Simulation summary

Calculations on Bi$_4$Si$_3$O$_{12}$(110) covered by Au(110) with r²SCAN+rVV10 (remark: this method failed a lab check: work of separation) yield an ideal work of separation of 0.701 J/m^2.
Calculations on AlAs(100) covered by Cu$_2$SnS$_3$(010) with r²SCAN+rVV10 yield an ideal work of separation of 1.56 J/m^2, a smallest cross-interface atomic separation of 2.25 Å and an interface dipole of -0.388 eV.